crystal  functional  a-axis lattice constant [Å]  c-axis lattice parameter [Å]  measured
hexagonal close-packed thallium  AM05  3.484  5.522  a = 3.45, c = 5.514 Å (hcp, form stable below 230 C)